Calculated properties

| Compound | Symmetry | System | Functional | Binding energy of a single interstitial H atom [eV] | Relaxation volume Ω$_{rel}$ of an interstitial hydrogen atom [Å³] | Change in total magnetization of the cell upon insertion of one H atom [Bohr magnetons] |
|---|---|---|---|---|---|---|
| InCu$_{4}$Y | F$\bar{4}$3m | interstitial H atom ($\mathrm{H_{i}}$) | r²SCAN | -0.56 | 5.1 | 0.00 |